{"formula": "chalcopyrite CuGaS2", "sg": "I-42d", "case": "Au-for-Ga substitution, 12.5% Au substitution", "xc": "DFT (r2SCAN)", "cell length a [Å]": 5.313, "unit cell dimension c [Å]": 10.63, "average distance from the impurity site to the 4 nearest atoms [Å]": 2.432, "ΔV_atom/V_atom [%]": 0.932}
{"formula": "AuCu I", "case": "Ti-for-Cu substitution, 1 out of 16", "xc": "DFT (r2SCAN)", "cell length a [Å]": 2.923, "unit cell dimension c [Å]": 3.434, "average distance from the impurity site to the 12 nearest atoms [Å]": 2.781, "ΔV_atom/V_atom [%]": 1.014}